First-principles data

Formula; Space group; Case; Functional; Remark; Workfunction [eV]; measured
Y₂CdGe₂; P4/mbm; (1 0 0) slab, top layer Cd, then Ge; r2SCAN meta-GGA; -; 4.23; -
Y₅Pt₂Sb; I4/mcm; (0 0 1) slab, top layer half a layer of Sb, then 2 Y; r2SCAN meta-GGA; -; 3.69; -
Sr₂Pd₃P₃; Immm; (1 1 6) slab, top layer 2 P, then Pd; r2SCAN meta-GGA; -; 3.54; -
Ba₃Ru₂O₇; I4/mmm; (1 0 3) slab, top layer O, then Ba and RuO; r2SCAN meta-GGA; -; 2.55; -
ScPd₂In₄; P4/mmm; (1 0 1) slab, top layer Sc, then In; r2SCAN meta-GGA; -; 3.36; -
Y₃Au₂; P4/mbm; (1 0 0) slab, top layer Au, then Y; r2SCAN meta-GGA; -; 3.25; -
ScNb₂Al₄; I4/mmm; (1 1 0) slab, top layer ScAl₂, then Al; r2SCAN meta-GGA; -; 4.42; -
copper (Cu); Fm-3m; (1 1 0) slab, top layer Cu, then Cu; r2SCAN meta-GGA; -; 4.45; work function 4.7 eV (fcc, (110) face)
Ba(BF₄)₃; P6₃/m; (10-10) slab, top layer half a layer of F, then half a layer of F and B; r2SCAN meta-GGA; The work function lies outside the usual range, so it may be wrong; 10.03; -
Yb2Sn; P63/mmc; (11-20) surface, ending in Yb2Sn over Yb2Sn; r2SCAN meta-GGA; -; 3.20; -
MgCu2-type ZrFe₂; -; (1 1 1) slab, top layer Zr, then Fe; r2SCAN meta-GGA; -; 3.67; -
CrNb₃S₆; P6₃22; (10-11) slab, top layer S, then Nb, S, S, Nb, S and Cr; r2SCAN meta-GGA; -; 4.48; -
Zr₆N; P-31m; (10-10) slab, top layer 2 Zr, then Zr₂N; r2SCAN meta-GGA; -; 3.09; -
skutterudite NiSb₃; -; (2 1 1) slab, top layer half a layer of Sb, then Ni₂Sb₄, Sb, 2 Sb and Ni₂Sb₂; r2SCAN meta-GGA; -; 4.53; -
Ba₈NiPdAu₂; P2/m; (0 1 0) slab, top layer Ba₂Ni, then Ba₂Au; r2SCAN meta-GGA; -; 2.25; -
Mn₅Sn₇; I4mm; (1 0 1) slab, top layer 2 Sn, then Sn; r2SCAN meta-GGA; -; 4.44; -
TiCoGe; P-62m; (0001) slab, top layer Ti₃Ge, then Co₃Ge₂; r2SCAN meta-GGA; -; 4.02; -
ScSe₅; Cmcm; (0 2 1) slab, top layer Se, then Se, Sc, Se and Se; r2SCAN+rVV10; -; 5.15; -
AgCuNi₂F₈; Cmmm; (1 1 0) slab, top layer half a layer of AgCu, then 2 F; r2SCAN meta-GGA; -; 6.65; -
Ca₃Ni₇B₂; R-3m; (01-12) slab, top layer half a layer of Ni, then CaNi; r2SCAN meta-GGA; -; 3.29; -
CoZr₂S₄; Cm; (1 0 0) slab, top layer 4 S, then 4 Zr, 4 S and Co; r2SCAN meta-GGA; -; 5.44; -
CaRu2Al10; Cmcm; (111) surface, ending in 2 Al over Al; r2SCAN meta-GGA; -; 4.15; -
Sc₈Se; P-62m; (11-20) slab, top layer 2 Sc, then Sc; r2SCAN meta-GGA; -; 3.39; -
Ni₄GeSi₃; Pm; (1 0 -1) slab, top layer Si, then Si and Ni; r2SCAN meta-GGA; -; 5.10; -